Computed values

## AuPtLa2Ge4 in P-1
r2SCAN meta-GGA results
mean bond length at the Au site for 5-fold coordination: 2.601 Å